First-principles data

With DFT-r2SCAN, we obtain for a Zr dopant on a Ga site adjacent to an O monovacancy (ZrGa–VO) in beta-Ga$_2$O$_3$ in C2/m, monoclinic (with the Ga site 6-coordinated by O (⟨d⟩ = 2.00 Å) and the O site 3-coordinated by Ga (⟨d⟩ = 1.87 Å), net spin moment 1 μ_B at q = +2, 0 μ_B at q = +1, q = +2 metastable) (remark: one charge is never the lowest (negative U); the pair isn't bound at some charges; such values missed their lab check) a ħω_eff, charge state q = +2, along the +2/+1 configuration coordinate of 22 meV, a structural relaxation energy of the q = +1 state from the atomic positions of the q = +2 state of 1.34 eV, a Huang–Rhys S of the final charge state +1 after a vertical transition at the geometry of charge state +2 of 40, a ħω_eff, charge state q = +1, along the +2/+1 configuration coordinate of 29 meV and a free-to-bound emission linewidth at 0 K (electron capture in charge state +2) of 0.52 eV.

Calculations on a Fe dopant on a Si site (FeSi) in Si$_2$N$_2$O in Cmc2$_1$, orthorhombic (total magnetization (μB): 3 for q = +1, 4 for q = 0) with DFT-HSE06 (remark: the spin is unsure; such values missed their lab check) yield a ħω_eff, charge state q = +1, along the +1/0 configuration coordinate of 49 meV, a structural relaxation energy of the q = 0 state from the atomic positions of the q = +1 state of 0.72 eV, a Huang–Rhys S of the final charge state 0 after a vertical transition at the geometry of charge state +1 of 10, a ħω_eff, charge state q = 0, along the +1/0 configuration coordinate of 56 meV and a free-to-bound emission linewidth at 0 K (electron capture in charge state +1) of 0.59 eV.

Calculations on a Mn dopant on a Ga site adjacent to interstitial H (Mn$_\text{Ga}$–H$_\text{i}$) in GaN (total magnetization (μB): 3 for q = +2, 4 for q = +1) with DFT-r2SCAN (remark: the pair isn't bound at some charges; such values missed their lab check) yield a ħω_eff, charge state q = +2, along the +2/+1 configuration coordinate of 37 meV, a structural relaxation energy of the q = +1 state from the atomic positions of the q = +2 state of 0.65 eV, a Huang–Rhys S of the final charge state +1 after a vertical transition at the geometry of charge state +2 of 15 and a ħω_eff, charge state q = +1, along the +2/+1 configuration coordinate of 39 meV.

With DFT-r2SCAN, we obtain for a C dopant on an O site (CO) in rutile SnO$_2$ (net magnetization 1 μB (q = +5), 0 μB (q = +4), metastable geometry for q = +5) (remark: it has rearranged away from the named sites; one charge is never the lowest (negative U); the same atoms are lower as another defect; an unsure charge correction; one charge would lose its carrier to a band; such values missed their lab check) a ħω_eff, charge state q = +5, along the +5/+4 configuration coordinate of 23 meV, a structural relaxation energy of the q = +4 state from the atomic positions of the q = +5 state of 1.13 eV, a Huang–Rhys S of the final charge state +4 after a vertical transition at the geometry of charge state +5 of 32, a ħω_eff, charge state q = +4, along the +5/+4 configuration coordinate of 29 meV and a free-to-bound emission linewidth at 0 K (electron capture in charge state +5) of 0.38 eV.

Calculations on a Ru dopant on a Zn site (RuZn) in ZnO (net magnetization 4 μB (q = +2), 5 μB (q = +1), metastable geometry for q = +2) with DFT-r2SCAN (remark: one vibration describes it poorly; such values missed their lab check) yield a ħω_eff, charge state q = +2, along the +2/+1 configuration coordinate of 38 meV and a ħω_eff, charge state q = +1, along the +2/+1 configuration coordinate of 37 meV.

With DFT-HSE06, we obtain for interstitial O in cubic Y2O3 in Ia-3 (net spin 1 μB at charge +1 and 0 μB at charge 0) (remark: such values missed their lab check) a ħω_eff, charge state q = +1, along the +1/0 configuration coordinate of 26 meV, a structural relaxation energy of the q = 0 state from the atomic positions of the q = +1 state of 1.61 eV, a Huang–Rhys S of the final charge state 0 after a vertical transition at the geometry of charge state +1 of 45, a ħω_eff, charge state q = 0, along the +1/0 configuration coordinate of 32 meV and a free-to-bound emission linewidth at 0 K (electron capture in charge state +1) of 0.53 eV.

Calculations on an Y dopant on a Zr site (YZr) in ordered Hf$_{0.5}$Zr$_{0.5}$O$_2$ in Pc, monoclinic (total magnetization (μB): 2 for q = +1, 1 for q = 0) with DFT-HSE06 (remark: the same atoms are lower as another defect; such values missed their lab check) yield a ħω_eff, charge state q = +1, along the +1/0 configuration coordinate of 29 meV, a structural relaxation energy of the q = 0 state from the atomic positions of the q = +1 state of 1.23 eV, a Huang–Rhys S of the final charge state 0 after a vertical transition at the geometry of charge state +1 of 32, a ħω_eff, charge state q = 0, along the +1/0 configuration coordinate of 33 meV and a free-to-bound emission linewidth at 0 K (electron capture in charge state +1) of 0.54 eV.

Calculations on a La dopant on a Hf site (LaHf) in HfO$_2$ in Pca2$_1$, orthorhombic (total magnetization (μB): 3 for q = +2, 2 for q = +1) with DD-r2SCAN (remark: the same atoms are lower as another defect; the spin is unsure; such values missed their lab check) yield a ħω_eff, charge state q = +2, along the +2/+1 configuration coordinate of 29 meV, a structural relaxation energy of the q = +1 state from the atomic positions of the q = +2 state of 1.56 eV, a Huang–Rhys S of the final charge state +1 after a vertical transition at the geometry of charge state +2 of 44, a ħω_eff, charge state q = +1, along the +2/+1 configuration coordinate of 31 meV and a free-to-bound emission linewidth at 0 K (electron capture in charge state +2) of 0.63 eV.